DFT results

According to r²SCAN, the V_Ru–O complex in Al3Ru2 (I4/mmm, tetragonal) (O next to 5 Al) (remark: not checked against measurements) has an interstitial O–vacancy binding energy without zero-point correction (positive = attractive) of 2.68 eV and a ZPE-corrected binding energy of interstitial oxygen to the vacancy (positive for attraction) of 2.70 eV.
According to PBEsol on rescaled r2SCAN geometries, the V_Si–O complex in Ni3Si (Pm-3m, cubic) (O next to 4 Ni) (remark: not checked against measurements) has an interstitial O–vacancy binding energy without zero-point correction (positive = attractive) of 1.58 eV and a zero-point-corrected vacancy binding energy E_bind of interstitial O (ZPE from r2SCAN, positive when binding is favorable) of 1.62 eV.
According to r2SCAN+rVV10 on rescaled r2SCAN geometries, the V_Al–O complex in Al2Au (Fm-3m, cubic) (O next to 3 Al, one Au atom moved from its own site to a site of Al) (remark: not checked against measurements) has an interstitial O–vacancy binding energy without zero-point correction (positive = attractive) of 1.04 eV and a zero-point-corrected vacancy binding energy E_bind of interstitial O (ZPE from r2SCAN, positive when binding is favorable) of 1.04 eV.
At the PBEsol on rescaled r2SCAN geometries level, the V_Al–O complex in AlNi (Pm-3m, cubic) (O next to 4 Al and 1 Ni, one Ni atom moved from its own site to a site of Al) (remark: not checked against measurements; the lone vacancy reconstructs, with one Ni atom moved from its own site to a site of Al) shows an interstitial O–vacancy binding energy without zero-point correction (positive = attractive) of 1.49 eV and a zero-point-corrected vacancy binding energy E_bind of interstitial O (ZPE from r2SCAN, positive when binding is favorable) of 1.52 eV.
According to r²SCAN, the V_Al–O complex in ScAl3 (Pm-3m, cubic) (O next to 3 Al and 2 Sc) (remark: not checked against measurements) has an interstitial O–vacancy binding energy without zero-point correction (positive = attractive) of 0.36 eV and a ZPE-corrected binding energy of interstitial oxygen to the vacancy (positive for attraction) of 0.38 eV.
According to RPBE on rescaled r2SCAN geometries, O trapped at a vacancy of Ta in TaN (P-62m) (the lowest of the inequivalent Ta sites, O next to 3 Ta and 6 N) (remark: not checked against measurements) has an interstitial O–vacancy binding energy without zero-point correction (positive = attractive) of 0.31 eV and a zero-point-corrected vacancy binding energy E_bind of interstitial O (ZPE from r2SCAN, positive when binding is favorable) of 0.32 eV.
According to RPBE on rescaled r2SCAN geometries, the V_Al–O complex in AlCo (Pm-3m, cubic) (O next to 1 Co and 4 Al, one Co atom moved from its own site to a site of Al) (remark: not checked against measurements; run without spin, though r2SCAN would give the crystal moments; run without spin, though it lies lower with spin) has an interstitial O–vacancy binding energy without zero-point correction (positive = attractive) of 1.80 eV and a zero-point-corrected vacancy binding energy E_bind of interstitial O (ZPE from r2SCAN, positive when binding is favorable) of 1.80 eV.
At the PBEsol on rescaled r2SCAN geometries level, O bound to a monovacancy in V (Im-3m, cubic) (O next to 5 V) (remark: not checked against measurements; run without spin, though r2SCAN would give the crystal moments) shows an interstitial O–vacancy binding energy without zero-point correction (positive = attractive) of 0.47 eV and a zero-point-corrected vacancy binding energy E_bind of interstitial O (ZPE from r2SCAN, positive when binding is favorable) of 0.47 eV.
According to PBEsol on rescaled r2SCAN geometries, O trapped at a vacancy in Cu (Fm-3m) (O next to 4 Cu) (remark: not checked against measurements) has an interstitial O–vacancy binding energy without zero-point correction (positive = attractive) of 0.99 eV and a zero-point-corrected vacancy binding energy E_bind of interstitial O (ZPE from r2SCAN, positive when binding is favorable) of 1.02 eV.
According to PBEsol on rescaled r2SCAN geometries, the V_C–O complex in TaC (Fm-3m, cubic) (O next to 6 Ta) (remark: not checked against measurements) has an interstitial O–vacancy binding energy without zero-point correction (positive = attractive) of 4.86 eV and a zero-point-corrected vacancy binding energy E_bind of interstitial O (ZPE from r2SCAN, positive when binding is favorable) of 4.93 eV.
At the RPBE on rescaled r2SCAN geometries level, the V_Al–O complex in Al3Ti (I4/mmm, tetragonal) (the lowest of the inequivalent Al sites, O next to 2 Al and 2 Ti) (remark: not checked against measurements) shows an interstitial O–vacancy binding energy without zero-point correction (positive = attractive) of 1.27 eV and a zero-point-corrected vacancy binding energy E_bind of interstitial O (ZPE from r2SCAN, positive when binding is favorable) of 1.27 eV.
According to RPBE on rescaled r2SCAN geometries, O trapped at a vacancy of Cu in CuAl2 (I4/mcm) (O next to 4 Al) (remark: not checked against measurements) has an interstitial O–vacancy binding energy without zero-point correction (positive = attractive) of 0.10 eV and a zero-point-corrected vacancy binding energy E_bind of interstitial O (ZPE from r2SCAN, positive when binding is favorable) of 0.10 eV.
At the RPBE on rescaled r2SCAN geometries level, the V_Al–O complex in Al2Pt (Fm-3m, cubic) (O next to 3 Al, one Pt atom moved from its own site to a site of Al) (remark: not checked against measurements; a lower, broken-up form of the interstitial isn't counted) shows an interstitial O–vacancy binding energy without zero-point correction (positive = attractive) of 0.79 eV and a zero-point-corrected vacancy binding energy E_bind of interstitial O (ZPE from r2SCAN, positive when binding is favorable) of 0.79 eV.
According to RPBE on rescaled r2SCAN geometries, the V_Si–O complex in TiSi (Pnma, orthorhombic) (O next to 5 Ti) (remark: not checked against measurements) has an interstitial O–vacancy binding energy without zero-point correction (positive = attractive) of 2.95 eV and a zero-point-corrected vacancy binding energy E_bind of interstitial O (ZPE from r2SCAN, positive when binding is favorable) of 2.97 eV.
According to r²SCAN, the V_Ti–O complex in Ti5Si3 (P63/mcm, hexagonal) (the lowest of the inequivalent Ti sites, O next to 5 Ti) (remark: not checked against measurements; includes the vacancy's move to another kind of site; a site further from the vacancy may bind it more) has an interstitial O–vacancy binding energy without zero-point correction (positive = attractive) of -0.60 eV and a ZPE-corrected binding energy of interstitial oxygen to the vacancy (positive for attraction) of -0.60 eV.
According to r2SCAN+rVV10 on rescaled r2SCAN geometries, O trapped at a vacancy of Co in CoSi (P213) (O next to 2 Si and 1 Co) (remark: not checked against measurements) has an interstitial O–vacancy binding energy without zero-point correction (positive = attractive) of 1.76 eV and a zero-point-corrected vacancy binding energy E_bind of interstitial O (ZPE from r2SCAN, positive when binding is favorable) of 1.78 eV.
At the PBEsol on rescaled r2SCAN geometries level, the V_Al–O complex in AlNi3 (Pm-3m, cubic) (O next to 4 Ni and 1 Al) (remark: not checked against measurements; run without spin, though r2SCAN would give the crystal moments) shows an interstitial O–vacancy binding energy without zero-point correction (positive = attractive) of 1.13 eV and a zero-point-corrected vacancy binding energy E_bind of interstitial O (ZPE from r2SCAN, positive when binding is favorable) of 1.12 eV.
According to PBEsol on rescaled r2SCAN geometries, O bound to a monovacancy in Os (P63/mmc, hexagonal) (O next to 3 Os) (remark: not checked against measurements) has an interstitial O–vacancy binding energy without zero-point correction (positive = attractive) of 3.68 eV and a zero-point-corrected vacancy binding energy E_bind of interstitial O (ZPE from r2SCAN, positive when binding is favorable) of 3.71 eV.
At the PBEsol on rescaled r2SCAN geometries level, O bound to a monovacancy in Au (Fm-3m, cubic) (O next to 3 Au) (remark: not checked against measurements) shows an interstitial O–vacancy binding energy without zero-point correction (positive = attractive) of 0.62 eV and a zero-point-corrected vacancy binding energy E_bind of interstitial O (ZPE from r2SCAN, positive when binding is favorable) of 0.64 eV.
At the RPBE on rescaled r2SCAN geometries level, O trapped at a vacancy of N in TiN (Fm-3m) (O next to 6 Ti) (remark: not checked against measurements) shows an interstitial O–vacancy binding energy without zero-point correction (positive = attractive) of 6.09 eV and a zero-point-corrected vacancy binding energy E_bind of interstitial O (ZPE from r2SCAN, positive when binding is favorable) of 6.15 eV.
At the r²SCAN level, the V_Ru–O complex in RuSi (Pm-3m, cubic) (O next to 2 Si and 1 Ru) (remark: not checked against measurements) shows an interstitial O–vacancy binding energy without zero-point correction (positive = attractive) of 2.47 eV and a ZPE-corrected binding energy of interstitial oxygen to the vacancy (positive for attraction) of 2.46 eV.
According to RPBE on rescaled r2SCAN geometries, the V_N–O complex in AlTiN2 (I41/amd, tetragonal) (O next to 3 Al and 3 Ti) (remark: not checked against measurements) has an interstitial O–vacancy binding energy without zero-point correction (positive = attractive) of 5.67 eV and a zero-point-corrected vacancy binding energy E_bind of interstitial O (ZPE from r2SCAN, positive when binding is favorable) of 5.68 eV.
At the RPBE on rescaled r2SCAN geometries level, the V_N–O complex in Ti2N (P42/mnm, tetragonal) (O next to 6 Ti) (remark: not checked against measurements) shows an interstitial O–vacancy binding energy without zero-point correction (positive = attractive) of 1.66 eV and a zero-point-corrected vacancy binding energy E_bind of interstitial O (ZPE from r2SCAN, positive when binding is favorable) of 1.65 eV.
According to r2SCAN+rVV10 on rescaled r2SCAN geometries, O trapped at a vacancy of Al in Ti2AlC (P63/mmc) (O next to 3 Ti) (remark: not checked against measurements) has an interstitial O–vacancy binding energy without zero-point correction (positive = attractive) of 0.54 eV and a zero-point-corrected vacancy binding energy E_bind of interstitial O (ZPE from r2SCAN, positive when binding is favorable) of 0.54 eV.
At the r²SCAN level, the V_B–O complex in TiB2 (P6/mmm, hexagonal) (O next to 1 B) (remark: not checked against measurements) shows an interstitial O–vacancy binding energy without zero-point correction (positive = attractive) of 3.23 eV and a ZPE-corrected binding energy of interstitial oxygen to the vacancy (positive for attraction) of 3.27 eV.
At the PBEsol on rescaled r2SCAN geometries level, O trapped at a vacancy of Hf in HfN (Fm-3m) (O next to 3 Hf and 4 N) (remark: not checked against measurements; a site further from the vacancy may bind it more) shows an interstitial O–vacancy binding energy without zero-point correction (positive = attractive) of 0.16 eV and a zero-point-corrected vacancy binding energy E_bind of interstitial O (ZPE from r2SCAN, positive when binding is favorable) of 0.18 eV.
At the PBEsol on rescaled r2SCAN geometries level, the V_Rh–O complex in RhSi (Pnma, orthorhombic) (O next to 3 Si) (remark: not checked against measurements) shows an interstitial O–vacancy binding energy without zero-point correction (positive = attractive) of 2.97 eV and a zero-point-corrected vacancy binding energy E_bind of interstitial O (ZPE from r2SCAN, positive when binding is favorable) of 2.96 eV.
At the PBEsol on rescaled r2SCAN geometries level, the V_Si–O complex in Mo3Si (Pm-3n, cubic) (O next to 4 Mo, one Mo atom moved from its own site to a site of Si) (remark: not checked against measurements) shows an interstitial O–vacancy binding energy without zero-point correction (positive = attractive) of 2.22 eV and a zero-point-corrected vacancy binding energy E_bind of interstitial O (ZPE from r2SCAN, positive when binding is favorable) of 2.24 eV.
At the PBEsol on rescaled r2SCAN geometries level, O bound to a monovacancy in Al (Fm-3m, cubic) (O next to 3 Al) (remark: not checked against measurements) shows an interstitial O–vacancy binding energy without zero-point correction (positive = attractive) of 0.06 eV and a zero-point-corrected vacancy binding energy E_bind of interstitial O (ZPE from r2SCAN, positive when binding is favorable) of 0.06 eV.
At the r2SCAN+rVV10 on rescaled r2SCAN geometries level, O trapped at a vacancy in Pt (Fm-3m) (O next to 3 Pt) (remark: not checked against measurements; run without spin, though r2SCAN would give the crystal moments) shows an interstitial O–vacancy binding energy without zero-point correction (positive = attractive) of 1.07 eV and a zero-point-corrected vacancy binding energy E_bind of interstitial O (ZPE from r2SCAN, positive when binding is favorable) of 1.08 eV.
According to r²SCAN, the V_Ir–O complex in IrSi (Pnma, orthorhombic) (O next to 2 Si and 1 Ir) (remark: not checked against measurements) has an interstitial O–vacancy binding energy without zero-point correction (positive = attractive) of 2.37 eV and a ZPE-corrected binding energy of interstitial oxygen to the vacancy (positive for attraction) of 2.37 eV.